Simulation summary

Formula & Space group & Case & Functional & Remark & Result \\
\hline
(111)-oriented polar orthorhombic HfO2 (space group Pca2_1) between short-circuited (0001)-oriented ruthenium electrodes & - & 6 cation planes thick, hcp Ru strained to fit the film, abrupt single-domain model, polarization counted from cubic fluorite, with 1 O added for each outermost cation at its top interface & r2SCAN+rVV10 & not checked against measurements & interface-averaged electron Schottky barrier in the up-polarized state minus that in the down-polarized state -0.07 eV; energy difference between polarization states (up minus down) -0.62 J/m2; first-order offset voltage applied to the top electrode to make P_up and P_down equally stable 0.97 V \\
the reaction Al(CH3)F* → AlF* + CH3* on Al/Ru-terminated RuAl(110) & - & - & optB88-vdW//rev-vdW-DF2 & this method puts whole depositions too far uphill & reaction energy for separately adsorbed reactants and products -0.16 eV \\
clean Mo(110) & - & band of the Mo-O stretch of O bonded to C and three Mo (mixed with the skeletal bend at Mo bonded to 10 Mo and O; the lower in wavenumber of 2 such; one mode per cell) at the reacting site before the step OMe* → H2C=O* + H* (earlier: OMe is adsorbed alone), 1.1 nm² surface cell & r2SCAN+rVV10 & such values missed their lab check in r2SCAN+rVV10 & ν̃_harm 323 cm-1; harmonic wavenumber ν̃ of the deuterated analogue (D instead of H) 309 cm-1 \\
F diffusion along the Σ13 (431)[-111] STGB in bcc W & - & - & RPBE & the same calculation in r2SCAN missed its lab check & segregation energy from the W lattice interior, most stable bulk site as reference (negative = stable segregation) -2.62 eV \\
decomposition of WO2Cl2* to WO2Cl* + Cl* over silicon-terminated tetragonal WSi2(112) with preadsorbed oxygen (12.9 atoms/nm²) & - & supercell area of 1.24 nm² & rev-vdW-DF2 & this method missed its lab check on clean surfaces' barriers; the surface itself rearranges; may include a further rebuilding of the surface; it binds differently on the clean surface & TS energy shift, covered minus clean surface, gas-referenced 2.21 eV \\
TiSi2 & Cmcm, #63 & interstitial Br atom, kick-out configuration with Br on the Si site, in equilibrium with 1 bar Br2, provided no compound precipitates & RPBE on rescaled r2SCAN geometries & not checked against measurements; the lowest interstitial has a host atom off its site, which may take a high barrier to reach & log₁₀ c_eq (dissolved Br atoms per host atom, T = 100 °C) -102.9; log₁₀ c_eq (dissolved Br atoms per host atom, T = 400 °C) -59.1; log₁₀ c_eq (dissolved Br atoms per host atom, T = 800 °C) -38.8 \\
gaseous HfMe & - & name: methylhafnium & binary-encounter-Bethe (BEB) theory on G0W0 levels//ωB97X-D3(BJ) & not checked against measurements & total cross section for ionization by electron impact at 50 eV 10.8 Å²; total cross section for ionization by electron impact at 70 eV 10.5 Å²; total cross section for ionization by electron impact at 100 eV 9.64 Å²; total cross section for ionization by electron impact at 200 eV 7.12 Å²; total cross section for ionization by electron impact at 500 eV 3.99 Å²; total cross section for ionization by electron impact at 1000 eV 2.37 Å² \\
single-layer GaInS2Se with the α-In2Se3 structure, layer sequence S–Ga–Se–In–S from the bottom & - & a polar form but with AbBaC stacking, lattice not re-relaxed but taken from the polar form, the one with its fourfold metal below & LDA & not checked against measurements & relative energy (polar phase set to zero) 0.61 meV per 5-atom cell \\
amorphous oxide of Ga and Zn in the atomic ratio 1:1 & - & Ga atom (bonded to 4 O; 3.96 Å from the defect) at interstitial H (charge -1; as H on metal; nearest metals Zn at 1.6 Å, Zn at 2.2 Å, Zn at 2.4 Å, Zn at 2.8 Å and Ga at 2.8 Å) & HSE06 on r2SCAN geometries & such values missed their lab check; a learned potential made the glass; usually not the lowest form at this charge; includes a lasting rearrangement of the glass; the sign means little, as η is near 1 & ⁷¹Ga quadrupolar coupling constant C_Q 20.3 MHz \\
cyclo[CH(SiH3)CHCHCHCH]* → cyclo[CH(SiH2)CHCHCHCH]* + H* on the Ni/Si-terminated NiSi(010) surface (axes b < a < c) & - & - & harmonic transition-state theory on optB88-vdW//rev-vdW-DF2 & the same calculation in rev-vdW-DF2 missed its lab check on barriers & log10(k_1/s⁻¹), forward step, T = 200 °C 12.5; log10(k_1/s⁻¹), forward step, T = 300 °C 12.6; log10(k_1/s⁻¹), forward step, T = 400 °C 12.7; log10 of the reverse rate constant in s⁻¹ at 300 °C, per site at unit coverages 8.5; log10 of the probability of reaction per surface impingement from the gas at 300 °C 0.0 \\
amorphous phase of In-Ga-Zn-O with 2:1:3 cation stoichiometry & - & H atom (of a hydroxyl; nearest O at 0.964 and 2.39 Å; its O has In at 2.16 Å (which has 6 O), In at 2.22 Å (5 O), Zn at 2.28 Å (5 O)) at interstitial H (charge +1; as a hydroxyl; nearest metals In at 2.7 Å, In at 2.8 Å, Zn at 2.8 Å, Zn at 2.8 Å and Ga at 3.1 Å) & LAK on r2SCAN geometries & such values missed their lab check, which had only other elements; a learned potential made the glass; includes a lasting rearrangement of the glass & ²H C_Q 0.309 MHz; asymmetry parameter of the nuclear quadrupole interaction 0.03 \\
isolated slab with 6 metal-atom layers built from bulk ferroelectric Pca21 Hf0.5Zr0.5O2 in the (010) orientation & - & polar axis along c, alternating Hf and Zr planes, 2 HF adsorbed per 27 Å² surface cell on each side & r2SCAN+rVV10 & not checked against measurements; the bare film is only metastable; sensitive to the arrangement of H & change in ionization potential relative to the bare film (from the bulk VBM, averaged over both surfaces) 0.21 eV \\
α-cristobalite SiO2(101) surface with 2.4 OSi(CH3)3 and 2.4 OH groups per nm² & - & Zn atom (in a molecule with no bond to the surface; bonded to 2 C) of intact adsorbed ZnEt2, surface concentration Γ = 0.61 nm⁻² & PBEsol ΔSCF on r2SCAN+rVV10 geometries & its lab check passed, but had no case like this; one of several forms of this termination; its calibration, in a metal, may not carry over & Zn 2p3/2 binding energy (referenced to the vacuum level of the adsorbate-free surface, calibrated to one measured line) 1026.68 eV \\
polar orthorhombic (Pca21) ZrO2 & - & 0% biaxially strained (011) film, homogeneous polarization reversal by polar/spacer layer interchange & PBEsol & the same calculation in r2SCAN+rVV10 missed its lab check; real films switch at far lower fields & ideal coercive field from the steepest point of the switching energy profile, forward 10.2 MV/cm; intrinsic E_c from the steepest slope of the path (backward) 10.2 MV/cm \\
amorphous Hf2Si2O5N2 & - & reaction Hf-O + H2 → Hf-H + H-O of one molecule with one Hf-O bond, at one 1.96 Å bond picked for a low transition state, with the attacked Hf bonded to 4 O and 2 N, and the leaving O to 1 Si and 1 Hf at an angle of 131° to the bond, before the molecule comes & r2SCAN+rVV10 & a learned potential made the glass & net Bader charge of the hafnium atom under attack 2.53 e; net atomic charge of the leaving O from Bader analysis -1.45 e \\
hydroxylated β-Ga2O3(010), with 5.8 terminal OH and 5.8 bridging OH per nm² & - & surface Ga atom (bonded to 5 O, and to O of the adsorbate; 1.7 Å below the adsorbate-free surface's top heavy atom) beside the adsorbed product of the step O-Sn(NMe2)3* + H2O → O-Sn(NMe2)2(OH)* + HNMe2 (earlier: Sn(NMe2)4 binds at O-H and loses NMe2 as HNMe2), coverage 0.73 per nm² & r2SCAN ΔSCF on r2SCAN+rVV10 geometries & its lab check passed, but had no case like this; its calibration, in a metal, may not carry over; the product may have lower forms & Ga 2p3/2 binding energy (referenced to the vacuum level of the adsorbate-free surface, calibrated to one measured line) 1122.39 eV \\
an extra Rh atom in amorphous Zn2SiO4 & - & charge +1, Fermi level at mid-gap, mean over cells' lowest sites & HSE06 on r2SCAN geometries & not checked against measurements; a learned potential made the glass & insertion energy relative to an isolated Rh atom -3.37 eV \\
CH3CH(CH3)OH(ads) → CH3CH(CH3)O(ads) + H(ads) on Ru(0001) at a PhEt precoverage of 1.3 nm⁻² & - & 1.59 nm² cell, PhEt: ethylbenzene & harmonic transition-state theory on rev-vdW-DF2 & this method missed its lab check on clean surfaces' barriers; may be too fast, as any rise to the separated fragments isn't counted & log10(k_1/s⁻¹), forward step, T = 200 °C 8.9; log10(k_1/s⁻¹), forward step, T = 300 °C 9.6; log10(k_1/s⁻¹), forward step, T = 400 °C 10.1 \\
otherwise H-saturated Ge(001)(2×1) & - & reaction SnH3* + H* → SnH2* + H2(g) (elimination from an adsorbed fragment; the group's H leaves with the other site's H) at the two atoms of one dimer (Ge-SnH3 and Ge-H), 2.56 nm² supercell & transition-state theory on rev-vdW-DF2//r2SCAN+rVV10 & not checked against measurements & base-10 logarithm of the barrier-crossing rate constant in s⁻¹ at 300 °C 2.5; base-10 logarithm of the barrier-crossing rate constant in s⁻¹ at 400 °C 4.2; base-10 logarithm of the barrier-crossing rate constant in s⁻¹ at 500 °C 5.4 \\
amorphous phase of In-Ga-Zn-O with 2:1:2 cation stoichiometry & - & Ga atom (bonded to 4 O; 3.52 Å from the defect) at interstitial H (charge -1; as H on metal; nearest metals Ga at 1.7 Å, In at 1.8 Å, Zn at 3.0 Å, In at 3.0 Å and Zn at 3.1 Å) & HSE06 on r2SCAN geometries & such values missed their lab check; a learned potential made the glass; usually not the lowest form at this charge; includes a lasting rearrangement of the glass & ⁷¹Ga quadrupolar coupling constant C_Q -13.7 MHz \\
clean Re(0001) & - & etch step CHF3(g) → CHF2 (on 3 Re) + F (on 1 Re) (CHF3 breaking its C-F bond), 1.05 nm² supercell & transition-state theory on rev-vdW-DF2//r2SCAN+rVV10 & not checked against measurements; a lower path may exist & log10 r (r in s⁻¹ per free site) from the gas phase at 1 Torr, 25 °C -16.5; log10 r (r in s⁻¹ per free site) from the gas phase at 1 Torr, 250 °C -7.6; log10 r (r in s⁻¹ per free site) from the gas phase at 1 Torr, 600 °C -2.6; log10 k (k in s⁻¹) at 25 °C, starting from the adsorbed state -8.3; log10 k (k in s⁻¹) at 250 °C, starting from the adsorbed state 1.3 \\
monoclinic HfO2 & P21/c & As on Hf's site, charge +1, no free-carrier scattering, 1e20 defects/cm³, averaged over directions & HSE06 (partly with r2SCAN force constants) + T-matrix and Boltzmann transport & the same calculation in r2SCAN missed its lab check on dopants that give free carriers; the defect's scattering is probably a little low; the host's anharmonic force constants fit less well than usual & LTC at room temperature with the defect modelled solely by changes in interatomic force constants 11.0 W/m·K \\
O vacancy with added NH near the interface of amorphous HfO2 on amorphous SiO2 & - & distance from interface 1 into the amorphous HfO2: 1.2 Å & HISS & one site in one model; a metastable level in HSE06; the passivant doesn't stay bonded at the defect; the defect moves or rebonds away from this site; includes a wider rearrangement of the stack; an unsure charge correction; its depth differs with its charge; the same calculation in HSE06 missed its lab check & thermodynamic transition level ε(+5/+4) relative to the valence band maximum of amorphous HfO2 2.95 eV \\
Sn on B's site beside O on N's site in free-standing monolayer h-BN & - & - & rev-vdW-DF2 & the conduction band edge is a weakly bound state; such values missed their lab check & (0/−1) charge transition level below the CBM 0.08 eV \\